Calculated properties

PBEsol predicts that a (110) slab of CsCl-type MgSc (film 15.1 angstroms in thickness) has a surface energy of 1.16 J/m². PBEsol predicts that Cu<sub>4</sub>GeS<sub>8</sub>Zn<sub>2</sub>Zr [Amm2] has an energy of formation of -0.65 eV per atom. PET-OMat-S (machine-learned potential) predicts that a neutral C vacancy in Ba2Li2CS [P-6m2] (24-atom cell, from the pure elements) has a defect formation energy of -0.96 eV. PET-MAD-S 1.6 (machine-learned potential) gives Sc2InGaAl2N6 [Amm2] (remark: doubtful: the cell and its end members may not have kept one structure) an energy of mixing from ScInAlN3 and ScGaAlN3 in the I4mm structure of 16.75 meV/atom. PBEsol predicts that tungsten mononitride [P6<sub>3</sub>mc] has a density of states within about 0.4 eV of the Fermi level of 0.656 states/eV per atom. PBE predicts that a (11-20) slab of ordered Ga<sub>0.75</sub>Al<sub>0.25</sub>N [P3m1] (film 6.4 angstroms in thickness) has an electron affinity of 3.95 eV. MACE-MPA-0 (machine-learned potential) gives Al<sub>2</sub>GaN<sub>3</sub> [Cmc2<sub>1</sub>] a transverse speed of sound in a polycrystal of 5.067 km/s and an elastic Debye temperature of 752.4 K. r2SCAN gives a neutral vacant O site (next to 1 Sn) in potassium stannate [Pnma] (pure-element reservoirs, 24-atom supercell) (remark: doubtful: it includes the strain energy of another functional's geometry) a defect formation energy of 3.01 eV. WC predicts that a (100) slab of SrPbHf<sub>2</sub>O<sub>6</sub> [I-42m] (film 11.4 angstroms in thickness) (remark: doubtful: it includes the strain energy of another functional's geometry) has a surface energy of 1.35 J/m². PBEsol gives a neutral Bi antisite on the Sc site in a sheet of ScGeBiTe<sub>4</sub> (pure-element reservoirs, 28-atom supercell) a defect formation energy of 2.29 eV. PBE+D3(BJ) predicts that zirconium tetrachloride [P2/c] (remark: doubtful) has a mean electron mass of 3.17 electron masses. LDA predicts that a (110) slab of TiNbGe<sub>4</sub> [F222] (film 8.6 angstroms in thickness) has a work function of 4.34 eV. PBEsol gives YScAlInN<sub>4</sub> [Pmm2] a mean electronic relative permittivity of 8.514 and a long-wavelength refractive index (mean over directions) of 2.918. rev-vdW-DF2 predicts that ordered HfSSe<sub>0.5</sub>Te<sub>0.5</sub> [Pm] has a lattice constant a of 6.261 Å, a lattice constant b of 3.716 Å and a lattice constant c of 6.444 Å. PBE predicts that a (100) film of Y<sub>3</sub>Au<sub>2</sub> (~8 Å thick, outermost Au replaced by Pt) has a density of states within about 0.2 eV of the Fermi level of 1.067 states/eV per atom. MACE-MPA-0 (machine-learned potential) gives the (110) surface of thortveitite-type Mg2As2O7 [C2/m] (5.2 Å film) a surface energy of 0.56 J/m². PBE predicts that a Sn-for-Ga substitution (site 4 of 4) in ordered Ga<sub>0.8</sub>Al<sub>0.2</sub>As [R3m] (1 of 16 replaced) has a theoretical gap between filled and empty levels of 0.000 eV. PET-OMAD-S (machine-learned potential) predicts that SnPbSi4Ge6 [C222] has a shear modulus (Hill average) of 28.69 GPa, a Young's modulus (Hill average) of 74.67 GPa, a highest zone-centre vibration of the computed cell of 372.0 cm⁻¹ and an energy of mixing from SnSi2Ge3 and PbSi2Ge3 in the I-4m2 structure of 0.754 meV/atom. WC gives the (010) surface of GaAl2P3 [Imm2] (17.4 Å film) an electron affinity of 4.49 eV. PBEsol gives the (110) surface of AgCd [Pm-3m] (11.7 Å film) a density of states within about 0.2 eV of the Fermi level of 0.370 states/eV per atom. PBE gives a Ca-for-Hg substitution in cubic perovskite CsHgF<sub>3</sub> (1 of 7 replaced) a lattice constant a of 4.658 Å, a mean distance from the doped site to its 6 nearest neighbours of 2.274 Å and a change in volume per atom of -0.892 %. PET-OMAD-S+D3(BJ) (machine-learned potential) predicts that a (010) slab of Bi<sub>3</sub>SbSe<sub>2</sub>Te<sub>4</sub> [Cm] (film 4.3 angstroms in thickness) has a surface energy of 0.59 J/m². rev-vdW-DF2 predicts that a sheet of GeSb2Te4 [R3m] (1 layer) (remark: doubtful) has a cleavage energy of 0.39 J/m². Experimentally, Ni (Fm-3m) has a mean surface energy of 1.9 J/m². PBE gives a (10-10) slab of hcp nickel [P6<sub>3</sub>/mmc] (film 8.6 angstroms in thickness) a surface energy of 1.94 J/m². PBE gives Pd<sub>3</sub>AgCu<sub>2</sub>Sn<sub>2</sub> [Pm] an energy of formation of -0.25 eV per atom. PBE predicts that a neutral vacant Si site (site 5 of 5) in ordered Ge<sub>0.5</sub>Si<sub>2.5</sub>N<sub>4</sub> [Pm] (pure-element reservoirs, 28-atom supercell) has a defect formation energy of 11.10 eV. PET-MAD-S 1.6 (machine-learned potential) gives Ta3Nb3Sn2 [Pmm2] a volume of 18.6 Å³ per atom. PBEsol predicts that Ta<sub>2</sub>NbP<sub>3</sub> [Amm2] has an energy of formation of -1.05 eV per atom. HSE06@PBE gives a (110) film of disilicon dinitride oxide (~9 Å thick, outermost N replaced by As) an ionization potential of 5.94 eV. PBEsol+D3 gives a (10-10) slab of wurtzite aluminum phosphide (film 6.7 angstroms in thickness) (remark: doubtful: it includes the strain energy of another functional's geometry) a surface energy of 1.02 J/m². PBEsol gives Pd<sub>3</sub>Hg [P6<sub>3</sub>/mmc] (remark: doubtful: it includes the strain energy of another functional's geometry) an energy of formation of -0.12 eV per atom. PBEsol predicts that Ba<sub>2</sub>Pd<sub>4</sub>BiAs<sub>3</sub> [I4mm] has an energy of formation of -0.67 eV per atom.